Calculated properties

zinc-blende CoN / AM05 / calculated bandgap energy 0.00 eV
Al5ScN6 (P3m1) / PET-MAD-S 1.6 (machine-learned potential) / bulk modulus K 184 GPa